Simulation summary

Formula	Space group	Case	lab value	Theory	Result
MoZn2SrN4	Pmn2_1	-	-	r2SCAN	computed VBM–CBM gap 2.08 eV
copper(II) iodide (CuI2)	P4_2/nmc	-	-	r2SCAN+rVV10	magnetic moment 0.00 Bohr magnetons per atom
SnZrHfO6	P2_1/c	no spin	-	r2SCAN+rVV10	density 7.65 g/cc; energy of cohesion 6.87 eV per atom
YCoNi4	F-43m	-	-	r2SCAN	density 8.02 g/cc; formation energy with respect to competing phases 123 meV/atom; energy of cohesion 4.72 eV per atom; total density of states (TDOS) at EF 0.77 per eV per atom
Cu3LiSiTe4	P222_1	-	-	HSEsol	formation energy -0.23 eV per atom
Rb3Y2(AsO4)3	C2/c	-	-	r2SCAN	volume 15.7 Å³ per atom
cesium hexachloromolybdate(IV) (Cs2MoCl6)	Fm-3m	-	-	r2SCAN+U+rVV10	B0 16 GPa
Ga3Ca3As4	P-3m1	-	-	r2SCAN	magnetic moment 0.00 Bohr magnetons per atom
Zr3O	R-3m	(22-43) surface	-	PBEsol	surface energy γ 1.84 J/m²
MgSb4Te4	R3m	-	-	r2SCAN+rVV10	formation energy -0.23 eV per atom
HfMo2Mn	Fm-3m	-	-	r2SCAN	volume 16.1 Å³ per atom
In2NiGeO6	R3	-	-	r2SCAN+U	density 6.83 g/cc; formation energy with respect to competing phases 78 meV/atom
VMg2O3	P-3m1	-	-	r2SCAN+U	largest atomic magnetic moment 2.18 μ_B; saturation magnetic polarisation Js 0.00 T; energy gain of the FM state over the most stable alternative spin configuration -272 meV per magnetic atom
CsRuO6Cl	P-1	-	-	r2SCAN	density 2.91 g/cc; formation energy with respect to competing phases 45 meV/atom; energy of cohesion 3.68 eV per atom
In2BeO4	Pnma	no spin	-	r2SCAN+U	density 6.33 g/cc
WAg2Rb8S8	C2	-	-	HSE06	computed min. direct gap 1.94 eV; computed E_gap with SO coupling 1.84 eV
CoGaTaS5	P-3m1	-	-	r2SCAN+rVV10	volume 18.1 Å³ per atom
MoBeB	P63/mmc	-	-	isotropic Eliashberg theory in r2SCAN	superconducting critical temperature Tc (isotropic Migdal–Eliashberg, r2SCAN) 0.0 K
Ni4ScS2	P4_2/mnm	(221) facet, no spin	-	r2SCAN	surface energy γ 1.09 J/m²
SnHgGeAs2	Imma	-	-	r2SCAN+rVV10	formation energy 0.05 eV per atom
B28C3	P1	-	-	r2SCAN	magnetic moment 0.00 Bohr magnetons per atom
CoMn3HfSc	Cm	-	-	r2SCAN	formation energy -0.18 eV per atom
VMnLu2O6	P2_1/c	-	-	r2SCAN+U	largest atomic magnetic moment 4.04 μ_B; saturation magnetic polarisation Js 0.63 T; energy gain of the FM state over the most stable alternative spin configuration 6 meV per magnetic atom
manganese orthosilicate olivine	-	-	ordered moment = 2.56 μB (tephroite, single crystal, for Mn, 20 K, M1 site, antiferromagnetic component, in applied magnetic field, polarized neutron diffraction)	r2SCAN+U	largest atomic magnetic moment 4.26 μ_B; saturation magnetic polarisation Js 0.00 T; energy gain of the FM state over the most stable alternative spin configuration -23 meV per magnetic atom